{"compound": "orthorhombic PtTaTe₅", "space_group": "No. 63", "method": "rev-vdW-DF2", "heat of formation [eV atom⁻¹]": -0.3}
{"compound": "Ti3Sn2O10", "space_group": "P42/mnm", "method": "G0W0 with the Bethe-Salpeter equation (from r²SCAN)", "calculated G0W0+BSE optical gap [eV]": 3.28, "G0W0-BSE energy of the first direct exciton [eV]": 3.28, "calculated electron–hole binding energy counted in the optical gap E_opt [eV]": 0.38}
{"compound": "trigonal MoSeS", "space_group": "No. 164", "method": "optB86b-vdW", "heat of formation [eV atom⁻¹]": -0.8}
{"compound": "tetragonal CuKO", "space_group": "No. 139", "method": "DFT (r2SCAN)", "mass density [g/cm³]": 3.37, "E_hull (compound itself excluded from the hull) [meV/atom]": -60, "cohesive energy per atom [eV atom⁻¹]": 3.61, "experimental value": "CuKO (KAgO type, I-4m2): density = 3.32 g/cm³ (X-ray density)"}
{"compound": "U3Co2Ni4", "space_group": "Cmcm", "method": "DFT (r2SCAN)", "calculated E_g [eV]": 0.0}
{"compound": "orthorhombic Zn₄Pt₄Gd₃", "space_group": "No. 71", "method": "DFT (r2SCAN)", "bulk modulus [GPa]": 116}
{"compound": "monoclinic W₂HfO₈", "space_group": "No. 15", "method": "HSEsol", "calculated E_g [eV]": 4.7}
{"compound": "monoclinic TlZn₁₅Si₁₆As₁₆P₁₆", "space_group": "No. 5", "method": "r²SCANh", "cell volume per atom [Å³ per atom]": 20}
{"compound": "tetragonal PbAl₁₂(100)", "space_group": "No. 139", "method": "DFT (r2SCAN)", "surface energy per unit area [J m⁻²]": 0.8}
{"compound": "tetragonal Al₄CoPr₂Si₂", "space_group": "No. 139", "method": "DFT (r2SCAN)", "bulk modulus [GPa]": 93}
{"compound": "orthorhombic Sr₂GeN₂", "space_group": "No. 64", "method": "DFT (r2SCAN)", "elongation ratio of the Wulff shape": 1.08, "equilibrium morphology flatness": 1.31, "relative area of the most exposed facet family in the Wulff construction [%]": 39, "average surface energy of the equilibrium crystal shape [J m⁻²]": 0.60, "formation energy E_f of 5 nm NPs [eV atom⁻¹]": -0.707, "degree of sphericity of the equilibrium crystal habit": 0.80}
{"compound": "tetragonal AuPd₆Fe(112)", "space_group": "No. 123", "method": "RPBE", "H adsorption energy (RPBE) [eV]": -0.38}
{"compound": "powellite (MoCaO₄)", "method": "the study of doping limits (r²SCAN, against HSE06's band edges)", "n-type Fermi-level pinning position below the conduction band edge [eV]": -0.372, "p-type doping limit above the VBM [eV]": 1.24}
{"compound": "orthorhombic LaAsS", "space_group": "No. 62", "method": "DFT (r2SCAN)", "cell volume per atom [Å³ per atom]": 24}
{"compound": "monoclinic CdC₄HO₄N₃·2H₂O", "space_group": "No. 14", "method": "r²SCAN+rVV10", "net magnetic moment μ [Bohr magnetons per atom]": 0.0}
{"compound": "KSrDyWO6", "space_group": "F-43m", "system": "(100) surface", "method": "band alignment in G0W0 (on r²SCAN's bands)", "remark": "the crystal distorts in a learned potential; 4f levels left out", "G0W0 ionization potential of the most stable surface [eV]": 5.60, "G0W0 electron affinity [eV]": 1.13}
{"compound": "orthorhombic ZrMnTlF₇", "space_group": "No. 63", "method": "r²SCAN+U", "remark": "the magnetic order is undecided", "maximum magnetic moment on an individual atom [μ_B]": 4.30, "saturation magnetisation μ_0M_s [T]": 0.00, "FM stabilisation energy against the most favourable competing order [meV per magnetic atom]": 0.0}
{"compound": "Hf5N2", "space_group": "C2/c", "system": "(112) surface", "method": "r²SCAN+rVV10", "surface energy per unit area [J m⁻²]": 2.3}
{"compound": "monoclinic CdCu₂SiSe₂S₂", "space_group": "No. 5", "method": "the study of doping limits (r²SCAN, against HSE06's band edges)", "n-type Fermi-level pinning position below the conduction band edge [eV]": 0.92, "p-type doping limit above the VBM [eV]": 0.12, "larger of the doping-limit offsets E_C − E_lim(n) and E_lim(p) − E_V [eV]": 0.92}
{"compound": "As2Se3", "space_group": "Pnma", "method": "HSE06+D3", "calculated E_g [eV]": 1.2, "experimental value": "As2Se3 (amorphous): optical gap = 1.73 eV (300 K, bulk glass)"}
{"compound": "chalcopyrite GaCuTe₂", "space_group": "No. 122", "system": "V_Te⁰, at the Te-rich extreme", "method": "DFT (r2SCAN)", "energy of formation [eV]": 2.7}
{"compound": "tetragonal Zr₄O₅N₂", "space_group": "No. 108", "method": "hybrid DFT (HSE06)", "calculated E_g [eV]": 3.6}
{"compound": "orthorhombic ZnBaO₂(130)", "space_group": "No. 63", "method": "DFT (r2SCAN)", "surface energy per unit area [J m⁻²]": 0.7}
{"compound": "monoclinic Ge₅Te₆", "space_group": "No. 5", "method": "DFT (r2SCAN)", "mass density [g/cm³]": 5.44, "E_hull (compound itself excluded from the hull) [meV/atom]": 58, "cohesive energy per atom [eV atom⁻¹]": 3.01}